Computed values

At the r2SCAN + T-matrix and Boltzmann transport level, an erbium substitutional on zinc (Er(Zn)) in indium gallium zinc oxide (ZnInGaO4) [No. 160] (ordered host, 1×10²⁰ defects per cm³ in charge state +1, excluding free-carrier scattering) (remark: this method missed its lab check on dopants that give free carriers; the defect's scattering is probably a little low; the real, disordered material conducts heat much less well) shows a mean phonon-defect scattering rate from the force-constant change alone (0.5 THz) of 0.037 ns⁻¹, a mean phonon-defect scattering rate from the force-constant change alone (1 THz) of 0.56 ns⁻¹ and a mean phonon-defect scattering rate from the force-constant change alone (1.5 THz) of 4.6 ns⁻¹.
According to HSE06 (partly with r2SCAN force constants) + T-matrix and Boltzmann transport, a boron interstitial (B(i)) in gallium nitride (GaN) (q = +1, n_def = 1 × 10²⁰ cm⁻³, no scattering by free carriers) (remark: the same calculation in r2SCAN missed its lab check on dopants that give free carriers; the defect's scattering is probably a little low) has a mean phonon-defect scattering rate from the force-constant change alone (1 THz) of 0.086 ns⁻¹, a mean phonon-defect scattering rate from the force-constant change alone (1.5 THz) of 0.48 ns⁻¹, a mean phonon-defect scattering rate from the force-constant change alone (2 THz) of 1.8 ns⁻¹, a mean phonon-defect scattering rate from the force-constant change alone (3 THz) of 19 ns⁻¹, a mean phonon-defect scattering rate from the force-constant change alone (4 THz) of 110 ns⁻¹ and a mean phonon-defect scattering rate from the force-constant change alone (6 THz) of 51 ns⁻¹.
At the r2SCAN + T-matrix and Boltzmann transport level, an arsenic interstitial (As(i)) in aluminum nitride (AlN) (neutral charge state, 1 unpaired electron, defect concentration 1 × 10²⁰ cm⁻³) (remark: this method missed its lab check; leaves out scattering by the defect's spin or reorientation) shows a mean phonon-defect scattering rate from the force-constant change alone (2 THz) of 1.0 ns⁻¹, a mean phonon-defect scattering rate from the force-constant change alone (3 THz) of 6.7 ns⁻¹, a mean phonon-defect scattering rate from the force-constant change alone (4 THz) of 38 ns⁻¹, a mean phonon-defect scattering rate from the force-constant change alone (6 THz) of 190 ns⁻¹, a mean phonon-defect scattering rate from the force-constant change alone (8 THz) of 180 ns⁻¹ and a mean phonon-defect scattering rate from the force-constant change alone (12 THz) of 180 ns⁻¹.